Calculated properties

Q: What does ωB97M-V//ωB97X-D3(BJ) give for gaseous YF (name: yttrium monofluoride)?
A: The Y 5s component of the MO emptied upon vertical ionization is 88 %, the Y 4d component of the MO emptied upon vertical ionization is 6 %, the proportion of the orbital losing an electron on vertical ionization that is not described by the free atoms' occupied shells is 5 % and the root-mean-square radius of the orbital emptied on vertical ionisation is 2.1 angstrom.

Q: What does ωB97M-V//ωB97X-D3(BJ) give for gaseous YCl2 (name: yttrium dichloride)?
A: The Y 5s component of the MO emptied upon vertical ionization is 63 %, the Y 4d component of the MO emptied upon vertical ionization is 22 %, the proportion of the orbital losing an electron on vertical ionization that is not described by the free atoms' occupied shells is 14 % and the root-mean-square radius of the orbital emptied on vertical ionisation is 1.9 angstrom.

Task: estimate the ωB97M-V//ωB97X-D3(BJ) result for gaseous Y(OH)2 (name: dihydroxoyttrium).
Answer: Y 5s component of the MO emptied upon vertical ionization 72 %, Y 4d component of the MO emptied upon vertical ionization 13 %, proportion of the orbital losing an electron on vertical ionization that is not described by the free atoms' occupied shells 13 % and root-mean-square radius of the orbital emptied on vertical ionisation 2.1 angstrom